Simulation summary

* ZrS2 (zirconium disulphide) in P-3m1, No. 164: HSEsol calculated band gap 1.35 eV; vs experimental value: band gap 1.68 eV (n-type)
* InPO4 in P3121: vdW-DF-cx calculated band gap 3.19 eV; vs experimental value: InPO4 (orthorhombic, Cmcm): band gap 4.5 eV
* SnGeO2 in Cmc21: HSE06@PBE calculated band gap 2.27 eV
* Li4InVO6 in Cm, No. 8: GW (G0W0 from PBE) calculated band gap 5.11 eV
* KAs in P2_12_12_1, No. 19, at 3 GPa: HSE06@PBE calculated band gap 1.49 eV
* anti-CdI2-type dititanium monoxide in P-3m1, No. 164, (0001) biaxial strain, ε = +1%: DFT-PBEsol calculated band gap 0.00 eV
* Pb2GaNbO6 in Amm2, No. 38: DFT-HSE06 calculated band gap 3.10 eV
* W5MoN6 in P-6m2, No. 187, (0001) biaxial strain, ε = +1%: DFT-PBE calculated band gap 0.00 eV
* TaMoCo3Ni3 in Pm: DFT-r2SCAN calculated band gap 0.00 eV
* Li2TaNbO6 in R3, R3 order with 70% unlike pairs: DFT-PBEsol calculated band gap 3.55 eV
* Na2NbBiO6 in R3, No. 146: HSE06@PBE calculated band gap 2.90 eV
* CsScMo2O8 (cesium scandium double molybdate) in P-3m1, No. 164, +0.5% uniaxial deformation along [1-100]: DFT-PBE calculated band gap 3.62 eV
* TaPt3Se8 in P2/m, No. 10, +3.6% biaxial strain in (100), no Poisson relaxation: DFT-r2SCAN calculated band gap 0.00 eV
* wurtzite Si0.5Ge0.5: DFT-PBE calculated band gap 0.45 eV; vs experimental value: Si0.5Ge0.5 (alloy, amorphous): optical gap 1.43 eV (film, hydrogenated a-Si,Ge:H, about 50 at.% Ge, magnetron sputtered, Tauc plot)
* Ta2O5 in Cmmm, +2% uniaxial strain along [010], other dimensions held: DFT-PBE calculated band gap 2.18 eV; vs experimental value: unstrained Ta2O5 (phase not stated): band gap 3.9 eV
* HgCd3S3Se in P3m1, on the lattice of HgZn3S3Se: PBE0@PBE calculated band gap 1.94 eV